Computed values

DFT-LDA run on Cu2CdSiS4(100) surface (I-42m), 10.8 Å thick finished: CBM depth below vacuum = 5.06 eV
r2SCAN+D3(BJ)-ATM run on BiGaO3(11-20) surface (R-3), 10.3 Å thick finished: CBM depth below vacuum = 3.13 eV
DFT-LDA run on BaTaRhO6(11-20) surface (P312), 7.9 Å thick finished: CBM depth below vacuum = 5.83 eV
rVV10 run on Zr3S5Te (P31m), 2D sheet, 1L nanosheet finished: CBM depth below vacuum = 5.21 eV
r2SCAN meta-GGA run on Pb3Sn2Se2Te3(100) surface (C2/m), 19.1 Å thick finished: CBM depth below vacuum = 3.99 eV
rev-vdW-DF2 run on MgSnSi2O6(001) surface (C2/c), 10.3 Å thick finished: CBM depth below vacuum = 3.04 eV
HSE06 hybrid DFT run on HfSn2S6, sheet finished: CBM depth below vacuum = 5.58 eV
HISS run on FrK2NbO4(100) surface (I-42m), 13.0 Å thick finished: CBM depth below vacuum = 1.86 eV
HSE06 hybrid DFT run on Cs5HBr4 (I4/mmm), (001) surface, 17.6 Å film finished: CBM depth below vacuum = 0.89 eV
rev-vdW-DF2 run on Na2Li2SrP2(11-20) surface (R-3m), 4.4 Å thick finished: CBM depth below vacuum = 2.64 eV
HISS run on USb2O6 (C2/m), sheet, 2 layers finished: CBM depth below vacuum = 2.98 eV
MVS run on KCaBrI2 (P21/m), (010) surface, 9.1 Å film finished: CBM depth below vacuum = 1.59 eV
HSE06 hybrid DFT run on ordered CaSe0.8Te0.2(001) surface (I4/m), 9.0 Å thick finished: CBM depth below vacuum = 2.18 eV
r2SCAN+D3(BJ) run on Cs2HgSnTe4(100) surface (I-42m), 9.0 Å thick finished: CBM depth below vacuum = 3.78 eV
rVV10 run on Ga4TeSeS2 (Pm), sheet, 2 layers (remark: doubtful) finished: CBM depth below vacuum = 4.23 eV
r2SCAN meta-GGA run on Hf3Ti2S4Se6 (Cm), 2D sheet, 2 monolayers finished: CBM depth below vacuum = 5.46 eV